[MACE-MPA-0 (machine-learned potential)] Sc7WSi16 [Cc], far pair: energy of the pair relative to the two isolated defects = 0.056 eV
[SevenNet-l3i5+D3(BJ) (machine-learned potential)] Hf₂ZrTiAsS₇ [P1], short dopant–dopant distance (remark: doubtful): energy of the pair relative to the two isolated defects = -0.824 eV
[DFT-PBEsol] Y₇AuO₁₂ [P1], short dopant–dopant distance (remark: doubtful: the cell isn't fully relaxed): energy of the pair relative to the two isolated defects = -1.792 eV
[DFT-HSE06] Ti9Ta2Pd16 [Fmm2], far pair (remark: doubtful: it includes the strain energy of another functional's geometry): energy of the pair relative to the two isolated defects = 0.056 eV